{"compound": "Na2Tl2OBr2", "space_group": "I4/mmm", "method": "r2SCAN+rVV10", "remark": "without LO-TO splitting", "top zone-centre optical mode [cm⁻¹]": 330}
{"compound": "Ba2AlGeSi2", "space_group": "P-6m2", "method": "linear response in PBEsol", "electron-phonon coupling strength": 0.85}